Crystal	Symmetry	System	Theory	Result
α-divanadium pentoxide	Pmmn, #59	(100) face, 5.3 Å slab	HSEsol	ionization potential 9.4 eV
Mg6ZrO8	Fm-3m	-	DFT-HSE06	calculated widest gap near the Fermi level 6.223 eV; calculated gap between filled and empty levels 6.223 eV